Calculated properties

La2Mn2Si2N (C2/m)
functional: r²SCAN
net magnetic moment: 0.00 μB/atom

TlSc3N2 (P6_3/mmc), temperature: 300, mass of: Tl, mass: 27.0
functional: Boltzmann equation in the hybrid HSE06, with Tl's mass set to 27
mean width of the phonons, as a share of their frequency, at 300 K by the Boltzmann equation in HSE06, with one element's mass changed: 0.64 %
share of the lattice thermal conductivity that is tunnelling between modes at 300 K by the Boltzmann equation in HSE06, with one element's mass changed: 0.95 %
share of the heat-carrying phonons' scattering that is by four-phonon collisions at 300 K by the Boltzmann equation in HSE06, with one element's mass changed: 5.9 %
free path beyond which half of the heat is carried at 300 K by the Boltzmann equation in HSE06, with one element's mass changed: 31.2 nm

Aurivillius-phase lead bismuth niobate (Cmc2_1)
functional: r²SCAN
net magnetic moment: 0.00 μB/atom

Ag2FeI4 (I-42m)
functional: Boltzmann equation in r2SCAN
mean width of the phonons, as a share of their frequency, at 300 K by the Boltzmann equation in r2SCAN: 8.41 %

Cu2S3 (Fdd2)
functional: an optimally tuned hybrid (PBE-based, with a spin-orbit correction)
calculated excess of the least direct gap over the band gap, by the optimally tuned hybrid: 0.51 eV

Nd2NiAl4Ge2 (I4/mmm)
functional: r²SCAN
phonon-limited resistivity at 300 K along the best direction in r2SCAN: 19.82 μΩ cm

GaNb4Se8 (F-43m), (100) surface
functional: r²SCAN
surface energy: 0.33 J/m2

ThTa2O7 (C2/m)
functional: r2SCAN+rVV10
bulk modulus: 193 GPa